r2SCAN meta-GGA predicts that trigonal InAl$_3$N$_2$As$_2$ (space group P3m1) has a formation energy of -0.50 eV/atom.

SG4 gives tetragonal disilicon carbide (Si$_2$C) (space group I-4m2) a density of electronic states g(E) within roughly 0.2 eV on either side of the Fermi level of 0.233 states/eV per atom.

HSE06 hybrid DFT predicts that cubic intermetallic MgHfIrAl (space group F-43m) has a calculated band-gap energy of 1.52 eV.

DFT (PBEsol) gives CsAuTe2Se (space group C2/c) (remark: doubtful) a direction-averaged optical dielectric constant of 13.46 and an orientationally averaged refractive index in the long-wavelength limit of 3.669.

r2SCAN meta-GGA predicts that tetragonal intermetallic MnZnGa (space group P4/nmm) has a cell volume per atom of 15.2 Å^3/atom.

r2SCAN+D3(BJ)-ATM gives monoclinic Ga$_3$SnCN$_3$ (space group Pm) (remark: doubtful) a direction-averaged optical dielectric constant of 6.471 and an orientationally averaged refractive index in the long-wavelength limit of 2.544.

r2SCAN meta-GGA predicts that monoclinic MoTeS$_4$ (space group P2/m) (+2% biaxial strain parallel to (100)) has a magnetic moment per atom of 0.33 μB per atom.

BEEF-vdW predicts that tetragonal lead(IV) sulfide (PbS$_2$) (space group I4/mcm) has a maximum zone-centre vibrational frequency of the computational cell of 474.5 1/cm.

r2SCAN meta-GGA predicts that monoclinic Ga$_2$S$_2$Se (space group Cc) (-2% biaxial strain parallel to (001)) has a min. optical phonon freq. at Γ (imag. as negative) of 65.17 1/cm.

DFT (PBEsol) gives trigonal Al$_3$BP$_3$Sb (space group P3m1) (remark: without LO-TO splitting) an ω$_{max}$(Γ) of 544 1/cm.

r2SCAN meta-GGA predicts that monoclinic YBS$_3$ (space group C2/m) (+0.75% biaxial strain parallel to (001)) has a min. optical phonon freq. at Γ (imag. as negative) of 103.8 1/cm.

PET-OMat-S+D3(BJ) (machine-learned potential) predicts that rhombohedral barium silver arsenide (Ba$_2$AgAs) (space group R-3m) has a Hill-averaged shear modulus G$_H$ of 11.77 GPa, a Young's modulus (Voigt–Reuss–Hill average) of 29.91 GPa, a C11 of 42.31 GPa, a C12 of 13.72 GPa, a C13 of 16.49 GPa and a C33 of 24.09 GPa.

HSE03 gives ZnCd3SSe2Te (space group Cm) (remark: without LO-TO splitting) an ω$_{max}$(Γ) of 262 1/cm.

DFT-LDA gives rhombohedral InAlPSb (space group R3m) (in the GaAlPSb lattice) a density of electronic states g(E) within roughly 0.2 eV on either side of the Fermi level of 0.116 states/eV per atom.

r2SCAN-L gives orthorhombic lanthanum nickel oxide (LaNiO$_3$) (space group Imma) (under +1.5% shear between [010] and [001]) a density of electronic states g(E) within roughly 0.2 eV on either side of the Fermi level of 0.308 states/eV per atom.

PET-MAD-S 1.6 (machine-learned potential) gives rhombohedral InGa$_2$B$_2$As$_5$ (space group R3m) a Hill-averaged shear modulus G$_H$ of 49.62 GPa, a Young's modulus (Voigt–Reuss–Hill average) of 122.4 GPa, a C11 of 133.6 GPa, a C12 of 39.68 GPa, a C13 of 39.74 GPa and a C33 of 193.3 GPa.

TPSS gives trigonal barium calcium bromide (BaCa$_2$Br$_6$) (space group P-31m) a hole conductivity effective mass (directional harmonic mean) of 2.772 mₑ.

r2SCAN meta-GGA predicts that cubic tungsten germanide (W$_7$Ge) (space group Pm-3) (in the V$_7$Ge lattice) has a density of electronic states g(E) within roughly 0.2 eV on either side of the Fermi level of 0.486 states/eV per atom.

HSE06 hybrid DFT predicts that reidite (ZrSiO4) (space group I41/a) (at 5 GPa) has a calculated band-gap energy of 6.03 eV. When ZrSiO4 (phase not stated) at ambient pressure is measured, the band gap is 6.5 eV (approximate).

HSE06 hybrid DFT gives TiVMoCo (space group Imm2) a cell volume per atom of 13.4 Å^3/atom.

HSE06 hybrid DFT predicts that trigonal indium aluminum nitride (InAl$_2$N$_3$) (space group P3m1) (under uniaxial strain of +2% in the [0001] direction, other dimensions fixed) has a calculated band-gap energy of 2.12 eV.

r2SCAN meta-GGA predicts that hexagonal magnesium yttrium zinc silicide (Mg$_3$Y$_3$ZnSi$_2$) (space group P-62m) has a phonon-induced electrical resistivity parallel to the basal plane at 300 K of 69.49 μΩ-cm, a ρ$_{ph}$(300 K) along c of 63.77 μΩ-cm, a λ of 0.334 and an electronic mean free path at T = 300 K of 4.749 nm.

r2SCAN+SOC gives V6Mo3ZnW2 (space group Immm) a cell volume per atom of 14.2 Å^3/atom.

PBEsol+D3(BJ) predicts that InGaAlAs3 (space group Pmm2) has an average electron effective mass of 0.04 mₑ.